When K2NiCoH6 in P-3m1, trigonal is calculated with r2SCAN, the density is 2.709 g/cm³, the mean distance to the nearest neighbour is 1.858 Å, the lattice constant a is 5.553 Å, the lattice constant c is 4.634 Å and the mean distance from the Ni site to its 6 nearest neighbours is 1.755 Å.
When Au2ZnGa3 in Pn-3m, cubic is calculated with PBEsol+D3(BJ), the calculated band gap is 0.0 eV.
We ran MACE-MPA-0 (machine-learned potential) on Ba7GaBi2O2 in I4/mmm, tetragonal and found that its bulk modulus is 30 GPa.
When Fe5Co3 in I4/mmm, tetragonal is calculated with MACE-MPA-0 (machine-learned potential), the elastic constant C44 is 139.8 GPa, the Poisson's ratio (Hill average) is 0.283, the longitudinal speed of sound in a polycrystal is 6.677 km/s, the transverse speed of sound in a polycrystal is 3.671 km/s and the elastic Debye temperature is 536.5 K.
When MnRh2In in P4/mmm, tetragonal (biaxially strained by -1% in the (001) plane) is calculated with AM05, the density of states within about 0.2 eV of the Fermi level is 0.678 states/eV per atom, the mean Fermi velocity is 2.469 10⁵ m/s, the spin polarisation near the Fermi level is 69.61 % and the largest spin moment on one atom is 3.590 μB.
When GdNi2P2 in I4/mmm, tetragonal (+0.8% [100] uniaxial strain) is calculated with r2SCAN, the net magnetic moment is 1.4 μB per atom.
We ran SevenNet-0 (machine-learned potential) on BaLaFeTaO6 in Cm, monoclinic and found that its volume is 14 Å³ per atom.
When Ta5Fe4Cu in P4/mmm (on the lattice of Hf5Fe4Cu) is calculated with PBEsol, the net magnetic moment is 0.4 μB per atom.
When Pb3Nb2O8 in R-3m is calculated with r2SCAN, the mean electron effective mass is 1.65 electron masses.
When CaMgMo2N6 in P1, triclinic (biaxially strained by -2% in the (010) plane) is calculated with HSE06@PBE, the calculated smallest direct gap is 1.063 eV.
We ran HSE06 on IrAsTe in Pca21, orthorhombic (-1.5% [010] uniaxial strain) and found that its onset of strong absorption (10 per μm) is 2.468 eV, its reflectance at 589 nm is 39.22 %, its refractive index at 589 nm is 4.350, its extinction coefficient at 589 nm is 0.075, its refractive index at 193 nm is 2.124 and its extinction coefficient at 193 nm is 2.599.
We ran EAM (force field) on Pt2NiAgAl6 in P3m1, trigonal and found that its elastic constant C11 is 39.58 GPa, its elastic constant C12 is 105.5 GPa, its elastic constant C13 is 56.75 GPa, its elastic constant C33 is 132.9 GPa and its elastic constant C44 is -5.65 GPa.
When C2H5O3Re in P21/c, monoclinic is calculated with HSE06+D3, the calculated smallest direct gap is 5.172 eV.
We ran r²SCAN+rVV10 on Hf2VSe3Te3 in P3m1, trigonal and found that its volume is 27 Å³ per atom.
When InAl3BN5 in Cm, monoclinic is calculated with r2SCAN, the calculated smallest direct gap is 2.661 eV.
When Na2CaGe in Fm-3m, cubic is calculated with HSE06, the calculated smallest direct gap is 0.226 eV, the elastic constant C11 is 24.90 GPa, the elastic constant C12 is 27.54 GPa and the elastic constant C44 is 32.97 GPa.